First-principles data

ordered Sr₀.₅Ca₀.₅O₂ (space group C2) was studied in r2SCAN, where its energy of formation equals -2.12 eV/atom.